Simulation summary

At the DFT (r2SCAN) level, CuRuTeO6 in C2/c shows a root mean square displacement (RMSD) of Te along the crystallographic a axis at 298 K of 0.066 Å, a r.m.s. amplitude of vibration of tellurium parallel to the b axis at 298 K of 0.069 Å, an rms displacement of Te along c at 298 K of 0.075 Å, a root mean square displacement (RMSD) of O along the crystallographic a axis at 298 K of 0.083 Å, a r.m.s. amplitude of vibration of oxygen parallel to the b axis at 298 K of 0.084 Å and an rms displacement of O along c at 298 K of 0.086 Å.
According to r2SCAN+rVV10, MgSO3·6H2O in R3 has a specific heat capacity at constant volume c_V (T = 298 K) of 1.30 J/g·K.